DFT results

1. Ta(110) with 7.3 F/nm² on the terrace, etch step *TaOF + *F → TaOF2(g) (the Ta is an adatom, and takes F from the terrace), 1.23 nm² cell: RPBE//r²SCAN+rVV10 (remark: not checked against measurements) ΔE_rxn (to adsorbed products) 0.18 eV
2. monoclinic hafnia [P2₁/c], In_Hf-Hᵢ, net spin 1 μB at charge -1 and 0 μB at charge -2, in a metastable form at charge -1: r2SCAN (remark: one charge is never the lowest (negative U); the pair isn't bound at some charges; such energies were too low in their lab check) vertical emission energy for radiative electron capture at charge state -1 0.33 eV, vertical optical ionization energy, electron to the conduction band, initial charge state -2 3.91 eV
3. the reaction Al(CH3CH(CH2)CH3)3F* → Al(CH3CH(CH2)CH3)2F* + CH3CH(CH2)CH3* on Al-terminated D023-ZrAl3(110): rev-vdW-DF2 (remark: this method missed its lab check) intrinsic activation energy of the surface step, from the adsorbed reactant 0.64 eV
4. amorphous In-Ga oxide (In:Ga = 1:1), O atom (bonded to 3 In and 1 Ga; 3.97 Å from the defect) at interstitial H (charge +1; as a hydroxyl; nearest metals In at 2.5 Å, Ga at 2.7 Å, In at 2.7 Å, In at 2.8 Å and Ga at 2.9 Å): r2SCAN (remark: not checked against measurements; a learned potential made the glass; without the cell's charged background, about 0.2 eV higher per unit of positive charge; with the core hole its sign may differ) ΔE_B(O 1s, initial state) with respect to the pristine-film O average -0.32 eV, O 1s BE shift (initial state only, same atom, defective minus pristine) 0.03 eV
5. gas-phase ligand exchange Ti(CH₃CH(CH₃)O)4 + Al(CH₃)₃ → Ti(CH₃CH(CH₃)O)3(CH₃) + Al(CH₃CH(CH₃)O)(CH₃)₂: r²SCAN-D4//ωB97X-D3(BJ) (remark: not checked against measurements) Δ_rH(298 K) 14.5 kJ mol⁻¹
6. the reaction CH2CHCH(CH2)O* → CH2CCH(CH2)O* + H* on Ir(100): RPBE//rev-vdW-DF2 (remark: not checked against measurements) surface reaction energy ΔE, each adsorbate in its own cell -0.09 eV
7. N(CH₃)₂ on the (111) surface of platinum: RPBE//rev-vdW-DF2 (remark: the same calculation in rev-vdW-DF2 missed its lab check) ΔE_form with CH₄, NH₃ and H₂ gases as the energy reference 2.89 eV
8. cleavage of TiCl₄* into TiCl₃* + Cl* on an Al₃Ti(110) slab terminated by Al and pre-covered by 7.1 CH₃ per nm², 1.4 nm² cell: RPBE//rev-vdW-DF2 (remark: the layer has a lower arrangement that the search missed; the surface itself rearranges; the layer rearranges into a higher form than its reference, and a lower one may exist; the search may have missed a lower arrangement of the layer; the layer is metastable; getting through the layer probably has a higher barrier; only an estimate, as no saddle converged; the reactant is unbound in this method, so this means little) intrinsic activation energy of the surface step, from the adsorbed reactant 2.47 eV
9. amorphous In-Ga-Zn-O (In:Ga:Zn = 2:1:3), O atom (bonded to 1 In and 3 Zn at 1.90 to 2.19 Å), defect-free, quenched sample 5: r2SCAN (remark: such values missed their lab check; a learned potential made the glass) ¹⁷O quadrupolar coupling constant C_Q 3.75 MHz, η (EFG) 0.23
10. scission of SiH₃N(CH₃)₂* into N(CH₃)₂* and SiH₃* on Si-terminated MoSi₂ (112) in its tetragonal form, precovered with 1.8 C₆H₆ per nm², 1.65 nm² cell: harmonic transition-state theory on r²SCAN+rVV10//rev-vdW-DF2 (remark: the same calculation in rev-vdW-DF2 missed its lab check on clean surfaces' barriers; the barrier may be too high, as the path starts above the reactants' lowest state; the surface itself rearranges; any barrier to entering the layer is left out; may be too fast, as any rise to the separated fragments isn't counted) base-10 logarithm of the reaction probability per incident gas molecule at 300 °C, if not blocked by the layer -8.2
11. aqueous cleavage of the Si-O bond of Si(OH)2-O in the ring Si(OH)2O(SiH2O) (a cluster model of strained SiO2) by F⁻ with NH4⁺, 3 further explicit waters, etchant at 1 mol/L, its parts already together, associative path: PBE0-D3(BJ)/SMD//B3LYP-D4 (remark: this method missed its lab check) reactant-complex free energy at 25 °C, referenced to the free reactants 2.4 kJ mol⁻¹, Gibbs free energy of the first transition state (Si-F bond formation) relative to the separated reactants at 25 °C 22.5 kJ mol⁻¹, free energy of the adduct intermediate relative to the isolated reactants at 25 °C -30.8 kJ mol⁻¹, ΔG of TS2 vs. separated reactants (Si–O cleavage, 25 °C) -25.9 kJ mol⁻¹, free energy of the product complex with respect to the isolated reactants at 25 °C -81.4 kJ mol⁻¹
12. amorphous In-Ga-Zn-O (In:Ga:Zn = 1:1:4), O atom (bonded to 1 In and 3 Zn at 1.97 to 2.26 Å), defect-free, quenched sample 5: r2SCAN (remark: such values missed their lab check; a learned potential made the glass) ¹⁷O quadrupolar coupling constant C_Q 2.66 MHz, η (EFG) 0.17
13. ZnCl₂ + Si₂Cl₆ → Zn(SiCl₃)Cl + SiCl₄ (silylation, gas phase): PW6B95-D3(BJ)//ωB97X-D3(BJ) (remark: not checked against measurements) activation enthalpy at 298 K relative to the separated reactants on the singlet surface 130.0 kJ mol⁻¹
14. Pd_Al defect 2.1 Å beneath the Al/Co-terminated (110) surface of CoAl: BEEF-vdW on rescaled rev-vdW-DF2 geometries (remark: the same calculation in rev-vdW-DF2 missed its lab check on pure metals; magnetic, but relaxed without spin) substitution energy of Pd for Al relative to bulk Pd and bulk Al 2.10 eV, segregation energy E_seg with respect to the same type of site at a depth of 4.1 Å (negative if this site is favoured) -0.09 eV
15. product complex of the gas-phase abstraction Rh(cod)Cp + F → Rh(cyclo[CH2CH2CHCHCH2CHCHCH])Cp + HF, doublet; cod: 1,5-cyclooctadiene: ωB97M-V//ωB97X-D3(BJ) (remark: not checked against measurements) ΔH_298 with respect to the isolated reactants -222.6 kJ mol⁻¹
16. Sn-doped polar orthorhombic Hf₀.₅Zr₀.₅O₂ (Pca2₁) with Sn on 6.25% of cation sites, (111) film at +2% biaxial strain, one quasi-random Hf15Zr15Sn2O64 cell, single domain, axis 1 the long one and 3 along the polarization as counted from fluorite: r2SCAN (remark: not checked against measurements) piezoelectric tensor component e33 -2.11 C/m2, piezoelectric tensor component e31 -4.00 C/m2, piezoelectric tensor component e32 -2.33 C/m2, piezoelectric tensor component e15 -0.66 C/m2, piezoelectric tensor component e24 0.52 C/m2
17. 4H-SiC [P63mc], B on C's site next to Mg on Si's site, on the hexagonal site of Si and the quasi-cubic site of C, net spin 1 μB at charge 0 and 0 μB at charge -1: r2SCAN (remark: one charge is never the lowest (negative U); such values missed their lab check) FWHM at 0 K of the luminescence from electron capture by a centre of charge 0 0.35 eV
18. gallium(III) arsenide, Feᵢ defect, net spin 4 μB at charge +2 and 3 μB at charge +1, in a metastable form at charge +1: DD-r²SCAN (remark: such values missed their lab check) vertical emission energy for radiative electron capture at charge state +2 0.87 eV, vertical optical ionization energy, electron to the conduction band, initial charge state +1 1.18 eV, vertical emission energy for radiative capture of a hole by the defect in charge state +1 0.17 eV, E_opt (vertical), hole photoionization to the valence band from charge +2 0.47 eV
19. tungsten disilicide [I4/mmm], Cl interstitial migration: r2SCAN (remark: not checked against measurements) 3D migration energy barrier E_m without zero-point correction 1.93 eV, ZPE-corrected migration barrier for 3D diffusion 1.90 eV
20. orthorhombic Pbca (antipolar) HfO₂ doped with Mg at a 3.12% cation-site fraction and O-deficient through 1.56% compensating and 1.56% uncompensated O-site vacancies, stress-free, one quasi-random Hf31MgO62 cell: r²SCAN+rVV10 (remark: not checked against measurements) energy difference from the polar Pca2_1 phase, E − E(Pca2_1) -14.3 meV per formula unit
21. P substituting for Si at the coincidence interface of tetragonal MoSi2(110) with Ti(0001), one solute atom per 0.71 nm², matched at 4:9 surface cells, rotated by 0.1°, Ti strained by 2.8% and 2.5%: r2SCAN (remark: not checked against measurements; an idealized interface, with no sites tried inside the Ti; a lower structure may exist; a lower, rearranged form isn't counted) lowest segregation energy, referenced to a substitutional site in bulk MoSi₂ (negative values favour segregation) -0.84 eV
22. a 6-atom Mo cluster on bare IrO2(110), unreacted with the surface: PBEsol (remark: the same calculation in r2SCAN+rVV10 missed its lab check; may include a change of the surface itself; a larger cell may hold a lower, longer shape; rests on an intact structure that is metastable against reacting with the surface; the thin slab distorts) energy change on going from the flat-lying to the heaped or upright form -0.20 eV
23. reaction Ru(acac)(CO)2* → Ru(CO)2* + acac* on Al/Ru-terminated RuAl(110), acac: acetylacetonate: optB88-vdW//rev-vdW-DF2 (remark: this method puts whole depositions too far uphill) surface reaction energy ΔE, each adsorbate in its own cell -0.17 eV
24. C substituting for Si at the coincidence interface of tetragonal WSi₂(110) with Ta-terminated WC-type TaN(0001), substituting on the most compressed Si site, one solute atom per 0.71 nm², matched at 4:9 surface cells, rotated by 0.2°, TaN strained by 3.1% and 2.3%: r2SCAN (remark: not checked against measurements; an idealized interface, with no sites tried inside the TaN) ΔE_seg from a substitutional site in bulk WSi₂ (negative = attractive) -0.39 eV